Computed values

| Formula | Method | Formation energy [eV per atom] |
|---|---|---|
| rhombohedral perovskite caesium germanium chloride | HSEsol | -1.43 |
| niobium iron antimonide half-Heusler | r²SCANh | -0.14 |